DFT results

[HSE06] Al8SiCN4S2 in No. 38, uniaxial [100] strain of -3%: electronic density of states near the Fermi level (within about 0.4 eV) = 0.072 states/eV per atom